Simulation summary

At the r2SCAN+U+rVV10 level, the manganese vanadium chloride Mn₃VCl₈ in R-3m shows an average electron effective mass of 3.20 m_0.